Ge (Fd-3m), in shear on (001) along [110], other stresses relaxed by r²SCAN -> length of the most stretched Ge–Ge bond at 31.5% shear strain 2.677 angstrom